Task: estimate the r2SCAN with broken-symmetry determinants result for 3C-SiC:NV⁻ at an applied strain of (+0.75, +0.75, +2)%.
Answer: singlet–triplet gap (E<sub>S</sub> − E<sub>T</sub>) 0.20 eV